- alpha-Ge, Zr_Ge defect, charge state 0, optimized geometry with off-center Zr, 1E20 defects/cc: HSE06 (partly with r2SCAN force constants) + T-matrix and Boltzmann transport (remark: the same calculation in r2SCAN missed its lab check; from a small supercell, whose images affect the defect strongly) thermal conductivity (lattice part, 200 K) 41.3 W/m-K, thermal conductivity (lattice part, 400 K) 25.0 W/m-K, thermal conductivity (lattice part, 600 K) 18.4 W/m-K
- 4H-SiC, vanadium replacing C, 4H crystal with 1E20 cm-3 defects of charge +3, V shifted off the k-type C site as in a vacancy-interstitial complex, carrier-phonon scattering omitted, orientation-averaged: HSE06 (partly with r2SCAN force constants) + T-matrix and Boltzmann transport (remark: the same calculation in r2SCAN missed its lab check on dopants that give free carriers; the defect's scattering is probably a little low; from a small supercell, whose images affect the defect strongly) thermal conductivity (lattice part, 200 K) 253 W/m-K, thermal conductivity (lattice part, 400 K) 114 W/m-K, thermal conductivity (lattice part, 600 K) 80.1 W/m-K
- β-Ga2O3 in C2/m, Pt on Ga's site, octahedral Ga site, charge +1, no free-carrier scattering, 1e20 defects/cm³, averaged over directions: r2SCAN + T-matrix and Boltzmann transport (remark: this method missed its lab check on dopants that give free carriers; the defect's scattering is probably a little low) thermal conductivity (lattice part, 200 K) 26.1 W/m-K, thermal conductivity (lattice part, 400 K) 12.3 W/m-K, thermal conductivity (lattice part, 600 K) 8.14 W/m-K
- zinc-blende BP in F-43m: HSE06 (partly with r2SCAN force constants) + Boltzmann transport (3- and 4-phonon and isotope scattering) (remark: only informally compared with measurements) thermal conductivity (lattice part, 200 K) 1050 W/m-K, thermal conductivity (lattice part, 300 K) 536 W/m-K, thermal conductivity (lattice part, 400 K) 354 W/m-K, thermal conductivity (lattice part, 600 K) 211 W/m-K [observed: thermal conductivity 4.6 W/(cm K), or 460 W/(m K) (zincblende)]
- β-Si3N4, H_i defect, direction-averaged, q = +1, n_def = 1e20 cm⁻³, carrier-phonon scattering not included: HSE06 (partly with r2SCAN force constants) + T-matrix and Boltzmann transport (remark: the same calculation in r2SCAN missed its lab check on dopants that give free carriers; the defect's scattering is probably a little low; this method makes the pure crystal's conductivity far too high) thermal conductivity (lattice part, 200 K) 303 W/m-K, thermal conductivity (lattice part, 400 K) 122 W/m-K, thermal conductivity (lattice part, 600 K) 75.2 W/m-K
- cubic BAs in F-43m, F_As defect, q = +1, S = 1/2, F relaxed off-site, no electron-phonon scattering, defect density 1e20 cm⁻³: r2SCAN + T-matrix and Boltzmann transport (remark: this method missed its lab check on dopants that give free carriers; leaves out scattering by the defect's spin or reorientation) thermal conductivity (lattice part, 200 K) 124 W/m-K, thermal conductivity (lattice part, 400 K) 77.0 W/m-K, thermal conductivity (lattice part, 600 K) 61.9 W/m-K
- zinc-blende GaAs, F_As defect, neutral, off-site F, vacancy–interstitial-like, defect concentration 1×10²⁰ cm⁻³: PBEsol (partly with r2SCAN force constants) + T-matrix and Boltzmann transport (remark: the same calculation in r2SCAN missed its lab check) thermal conductivity (lattice part, 200 K) 22.4 W/m-K, thermal conductivity (lattice part, 400 K) 13.6 W/m-K, thermal conductivity (lattice part, 600 K) 9.84 W/m-K
- alpha-Al2O3, N_O defect, q = +5, N relaxed into a vacancy–N_i-like complex, phonon–electron scattering omitted, n_def = 1 × 10^20 cm^-3, directional avg.: r2SCAN + T-matrix and Boltzmann transport (remark: this method missed its lab check on dopants that give free carriers; the defect's scattering is probably a little low) thermal conductivity (lattice part, 200 K) 40.4 W/m-K, thermal conductivity (lattice part, 400 K) 19.4 W/m-K, thermal conductivity (lattice part, 600 K) 13.7 W/m-K
- wurtzite AlN in P6_3mc, Na_i defect, direction-averaged, q = +1, n_def = 1e20 cm⁻³, carrier-phonon scattering not included: HSE06 (partly with r2SCAN force constants) + T-matrix and Boltzmann transport (remark: the same calculation in r2SCAN missed its lab check on dopants that give free carriers; the defect's scattering is probably a little low) thermal conductivity (lattice part, 200 K) 362 W/m-K, thermal conductivity (lattice part, 400 K) 153 W/m-K, thermal conductivity (lattice part, 600 K) 100 W/m-K
- zinc-blende InP in F-43m, W_In defect, q = +1, S = 2/2, without phonon–carrier scattering, n_def = 1×10²⁰ cm⁻³: HSE06 (partly with r2SCAN force constants) + T-matrix and Boltzmann transport (remark: the same calculation in r2SCAN missed its lab check on dopants that give free carriers; the defect's scattering is probably a little low; leaves out scattering by the defect's spin or reorientation) thermal conductivity (lattice part, 200 K) 53.3 W/m-K, thermal conductivity (lattice part, 400 K) 29.7 W/m-K, thermal conductivity (lattice part, 600 K) 20.0 W/m-K
- zinc-blende AlAs, C_As defect, [defect] = 1×10²⁰ cm⁻³, q = -1, ignoring scattering from mobile carriers: HSE06 (partly with r2SCAN force constants) + T-matrix and Boltzmann transport (remark: the same calculation in r2SCAN missed its lab check on dopants that give free carriers; the defect's scattering is probably a little low) thermal conductivity (lattice part, 200 K) 66.5 W/m-K, thermal conductivity (lattice part, 400 K) 37.4 W/m-K, thermal conductivity (lattice part, 600 K) 26.4 W/m-K
- B3 AlP, Mo_Al defect, q = +1, S = 2/2, without phonon–carrier scattering, n_def = 1×10²⁰ cm⁻³: r2SCAN + T-matrix and Boltzmann transport (remark: this method missed its lab check on dopants that give free carriers; the defect's scattering is probably a little low; leaves out scattering by the defect's spin or reorientation) thermal conductivity (lattice part, 200 K) 66.7 W/m-K, thermal conductivity (lattice part, 400 K) 38.3 W/m-K, thermal conductivity (lattice part, 600 K) 27.4 W/m-K